First-principles data

compound; symmetry; theory; result
L12 NbRu₃; -; OFR2; electronic DOS in a window of about ±0.4 eV centered on the Fermi energy 1.111 states/eV per atom
Au6Ag5Ge; Immm; PET-OMat-S (machine-learned potential); bulk modulus 103 GPa